Task: estimate the PBE0@PBE result for antifluorite dirubidium selenide in Fm3̄m (biaxially strained by +0.8% in the (110) plane).
Answer: computed bandgap energy 3.29 eV

Q: What does PW91 give for ordered AlP₀.₆As₀.₄ in I4̄m2?
A: The computed smallest valence-to-conduction band gap at the same k-point is 1.591 eV.